Simulation summary

## CuIrO2 (R-3m, No. 166)
DFT (r2SCAN) results
calculated band gap: 0.00 eV

## BaCr2SnS5 (P-1, No. 2)
DFT (r2SCAN) results
enthalpy of formation: -1.23 eV/atom

## AlSnO2 (P212121)
r2SCAN+rVV10 results
volume per atom: 15.1 Å³/atom

## TlNi2Te3 (P-3m1, No. 164)
r2SCAN+rVV10 results
net magnetization: 0.00 μB per atom

## Cr2SnO5 (C2/c)
r2SCAN+U+rVV10 results
maximum local magnetic moment: 2.36 Bohr magnetons
magnetization: 0.00 T
FM stabilisation energy against the most favourable competing order: -64 meV per magnetic atom

## Co4Rh4IrBe3 (P4/mmm, No. 123)
DFT (r2SCAN) results
B0: 227 GPa

## In2SnO2 (P-3, No. 147)
r2SCAN+rVV10 results
ρ_calc: 7.22 g/cm^3
E_hull (compound itself excluded from the hull): 72 meV per atom
atomization energy per atom: 4.09 eV/atom
electronic DOS g(EF): 0.16 per eV per atom

## magnesium tetraborate (MgB4O7) (Ama2, No. 40)
G0W0@r2SCAN, before the exciton results
calculated G0W0 band gap without excitonic effects: 10.68 eV